DFT results

- rhombohedral ordered Cd₀.₄Hg₀.₆Te [R3m], -2% biaxial strain in the (0001) plane: SevenNet-l3i5 (machine-learned potential) energy relative to the unstrained cell 5.875 meV/atom, mean in-plane stress, positive in tension -1.310 GPa
- cubic F₆InLa [Fm3̄m], +2% biaxial strain in the (001) plane: vdW-DF3-opt1 energy relative to the unstrained cell 9.971 meV/atom, mean in-plane stress, positive in tension 3.599 GPa
- orthorhombic NaSeTeY [I2₁2₁2₁], +0.8% biaxial strain in the (001) plane: PET-MAD-S 1.6 (machine-learned potential) energy relative to the unstrained cell 0.805 meV/atom, mean in-plane stress, positive in tension 0.492 GPa
- molybdenum trioxide-II [P2₁/m], -1.5% uniaxial strain along [001]: rVV10 energy relative to the unstrained cell 0.330 meV/atom, uniaxial stress, positive in tension -0.536 GPa